First-principles data

Formula  System  Functional  Remark  Transition-state energy (relative to the separated reactants) [eV]  Activation barrier (from the adsorbed state) [eV]  Shift of the transition-state energy by the inhibitor (inhibited less uninhibited surface, each at its best site) [eV]  Reaction energy (from the separated reactants to the adsorbed products) [eV]  Reaction energy (from the separated reactants to the separated products) [eV]
amorphous SiO₂ with 4.1 OH/nm²  reaction Ru(tmm)(CO)3 → Ru(tmm)(CO)2* + CO (Ru(tmm)(CO)3 = tricarbonyl(trimethylenemethane)ruthenium) at a full inhibitor layer of (3-aminopropyl)triethoxysilane (bound by APTES + H* → SiC7H18NO2* + C2H6O; 1.4 per nm²), less one molecule per cell,, 1.45 nm² periodic slab model  ωB97M-V//r2SCAN+rVV10  not checked against measurements; one patch of a glass that a learned potential made; the slab has a lower form  0.96  1.76  0.12  0.47  0.80